Calculated properties

SCAN0 gives a W_Mo center in MoO2Rb2S2 (space group C2/c, No. 15) (1 in every 4 substituted) a calculated largest spacing between adjacent energy levels near the Fermi level of 4.155 eV and a calculated energy separation between the highest filled and lowest empty states of 4.155 eV. HISS gives a neutral Se vacancy (site 9 of 9) in Ta2Sn3SSe9 (space group P1) (30-atom cell) a calculated largest spacing between adjacent energy levels near the Fermi level of 0.704 eV and a calculated energy separation between the highest filled and lowest empty states of 0.704 eV. HISS predicts that Gd2SCl4 (space group C2/c) has a calculated largest spacing between adjacent energy levels near the Fermi level of 4.987 eV, a calculated energy separation between the highest filled and lowest empty states of 4.987 eV and a maximum spin magnetic moment on a single atom of 7.005 μB. GW (G0W0@r2SCAN) gives an Ir_Sb center (5-fold site) in AsS2Sb2 (space group C2/m, No. 12) (1 in every 12 substituted) a calculated largest spacing between adjacent energy levels near the Fermi level of 0.740 eV and a calculated energy separation between the highest filled and lowest empty states of 0.740 eV.